DFT results

interstitial O in amorphous InGaZnO4, mean over sites | HSE06 (relaxed in HSE06) (remark: a learned potential made the glass; not checked against measurements, and a related check on crystals missed) | effective electron–electron correlation energy U -0.82 eV